ScZrRhCu intermetallic (space group #216) / r2SCAN / occupation n_3d per Cu atom: 9.7 / band center ε_3d − E_F of occupied Cu states: -3.42 eV
Ta6Ga5 (space group P63/mmc) / r2SCAN / occupation n_5d per Ta atom: 4.0 / band center ε_5d − E_F of occupied Ta states: -2.21 eV / occupation n_4s per Ga atom: 1.1 / band center ε_4s − E_F of occupied Ga states: -6.90 eV / occupation n_4p per Ga atom: 2.3 / band center ε_4p − E_F of occupied Ga states: -3.07 eV
Y3Zn9Sn2 intermetallic (space group #71) / r2SCAN / occupation n_4d per Y atom: 2.7 / band center ε_4d − E_F of occupied Y states: -2.07 eV / occupation n_3d per Zn atom: 10 / band center ε_3d − E_F of occupied Zn states: -7.55 eV / occupation n_5s per Sn atom: 1.6 / band center ε_5s − E_F of occupied Sn states: -7.86 eV
LuTa3O9 (lutetium tantalum oxide) (space group #11) / r2SCAN / occupation n_5d per Lu atom: 1.1 / normalized first moment of the occupied Lu 5d projected density of states about the VBM: -2.91 eV / occupation n_4f per Lu atom: 14 / normalized first moment of the occupied Lu 4f projected density of states about the VBM: -2.01 eV / occupation n_5d per Ta atom: 2.3 / normalized first moment of the occupied Ta 5d projected density of states about the VBM: -3.60 eV